DFT results

## amorphous Al2O3 with 7.2 F per nm², I atom (bonded to Si, and to Al of the surface) of intact adsorbed SiH2I2, coverage 0.90 per nm²
r²SCAN ΔSCF on r²SCAN+rVV10 geometries results
remark: not checked against measurements; one small patch, and a learned potential made the glass; the surface is metastable, as it has a lower form
core-level I 3d5/2 binding-energy shift (relative to I bonded to Si in gaseous SiH2I2): 0.46 eV
initial-state part of the I 3d5/2 shift (relative to I bonded to Si in gaseous SiH2I2): 1.35 eV
final-state (screening) part of the I 3d5/2 shift (relative to I bonded to Si in gaseous SiH2I2): -0.89 eV

## MgO(100) (clean surface), I atom (bonded to Si, and to Mg of the surface; one of 2 alike) of intact adsorbed SiH2I2, surface coverage 0.71 nm⁻²
r²SCAN ΔSCF on r²SCAN+rVV10 geometries results
remark: not checked against measurements
core-level I 3d5/2 binding-energy shift (relative to I bonded to Si in gaseous SiH2I2): -2.76 eV
initial-state part of the I 3d5/2 shift (relative to I bonded to Si in gaseous SiH2I2): -1.65 eV
final-state (screening) part of the I 3d5/2 shift (relative to I bonded to Si in gaseous SiH2I2): -1.11 eV

## amorphous SiO2 with 4.1 OH groups/nm², I atom (in I2Ti; bonded to Ti; one of 2 alike) of the adsorbed product of the step O-H* + O-TiI3* → (O)2TiI2* + HI (earlier: TiI4 binds at O-H and loses I as HI), surface coverage 0.69 nm⁻²
r²SCAN ΔSCF on r²SCAN+rVV10 geometries results
remark: not checked against measurements; one small patch, and a learned potential made the glass; the surface is metastable, as it has a lower form; the product may have lower forms
core-level I 3d5/2 binding-energy shift (relative to I bonded to Ti in gaseous titanium tetraiodide): -0.55 eV
initial-state part of the I 3d5/2 shift (relative to I bonded to Ti in gaseous titanium tetraiodide): -0.20 eV
final-state (screening) part of the I 3d5/2 shift (relative to I bonded to Ti in gaseous titanium tetraiodide): -0.35 eV

## Si-terminated bare CoSi2(111) surface (outermost trilayer Si-Co-Si), I atom (in I3Ti; bonded to Ti, and to Co of the surface) of reacted TiI4 (split into I3Ti (on Co and Si) and I (on Co and Si)), surface coverage 0.91 nm⁻²
RPBE ΔSCF on r²SCAN+rVV10 geometries results
remark: not checked against measurements; other products may be lower
core-level I 3d5/2 binding-energy shift (relative to I bonded to Ti in gaseous titanium tetraiodide, after adding the adsorbate-free surface's work function): -1.33 eV

## fluorinated anatase TiO2(101) bearing F at 5.2 terminal and 5.2 bridging sites per nm², I atom (bonded to Ti of the surface) of reacted SiH2I2 (split into FH2ISi (with F from the slab, with no bond to the surface) and I (on Ti)), surface coverage 0.86 nm⁻²
PBEsol ΔSCF on r²SCAN+rVV10 geometries results
remark: not checked against measurements; other products may be lower
core-level I 3d5/2 binding-energy shift (relative to I bonded to Si in gaseous SiH2I2): -1.03 eV

## bare W(110), I atom (in I3Ti; bonded to Ti, and to W of the surface) of reacted TiI4 (split into I3Ti (on W) and I (on W)), coverage 0.88 per nm²
RPBE ΔSCF on r²SCAN+rVV10 geometries results
remark: not checked against measurements; other products may be lower
core-level I 3d5/2 binding-energy shift (relative to I bonded to Ti in gaseous titanium tetraiodide, after adding the adsorbate-free surface's work function): -1.56 eV

## bare TiN(100), I atom (bonded to Ti of the surface) of the adsorbed product of the step SiH2I2 → SiH2I* + I*, coverage 0.86 per nm²
PBEsol ΔSCF on r²SCAN+rVV10 geometries results
remark: not checked against measurements; the program warned about the relaxation's electronic state; the product may have lower forms
core-level I 3d5/2 binding-energy shift (relative to I bonded to Si in gaseous SiH2I2, after adding the adsorbate-free surface's work function): -4.75 eV

## 0.25 ML O(fcc)/Ir(111)-(2×2), I atom (bonded to 3 Ir of the surface) of reacted TiI4 (split into I3Ti (on Ir and O) and I (on Ir)), surface coverage 0.98 nm⁻²
r²SCAN ΔSCF on r²SCAN+rVV10 geometries results
remark: not checked against measurements; other products may be lower
core-level I 3d5/2 binding-energy shift (relative to I bonded to Ti in gaseous titanium tetraiodide, after adding the adsorbate-free surface's work function): -0.72 eV
initial-state part of the I 3d5/2 shift (relative to I bonded to Ti in gaseous titanium tetraiodide, after adding the adsorbate-free surface's work function): 1.99 eV
final-state (screening) part of the I 3d5/2 shift (relative to I bonded to Ti in gaseous titanium tetraiodide, after adding the adsorbate-free surface's work function): -2.71 eV